Calculated properties

We ran PBEsol on r2SCAN geometries on the recoil ejection of H from the surface of initially clean Si(100)-p(2×2) (asymmetric dimers) with 5.1 HBr/nm² added (PKA: H with 1 H–Si bond to the surface, depth from topmost atom: 1.07 Å, direction: outward normal, cell: 1.18 nm², temperature: 0 K) (remark: the same calculation in r2SCAN missed its lab check on differences between elements' cohesive energies) and found that its frozen-atom removal energy (to take neutral H far away with every atom frozen) is 3.61 eV.